formula	system	theory	remark	result
a Ge dangling bond (backed by two Ge and one O) with Al in place of the Ge near the interface of GeO2 on Ge(001)	0.8 Å into the Ge from interface 1	r2SCAN meta-GGA	one site in one model; one charge is only metastable; the defect moves or rebonds away from this site; a nearby site is lower; a lower state of another sort isn't counted; the same calculation in HSE06 missed its lab check	energy of the 0/-1 charge transition level above the valence-band maximum of germanium 0.34 eV
O vacancy with added H near the HfO₂/Ge(001) interface	0.4 Å into amorphous HfO₂ from interface 1, the upper Ge(001) face against HfO₂	HSE06 hybrid DFT	one site in one model; the passivant doesn't stay bonded at the defect; includes a wider rearrangement of the stack; this method missed its lab check	energy of the +3/+1 charge transition level above the valence-band maximum of germanium 0.17 eV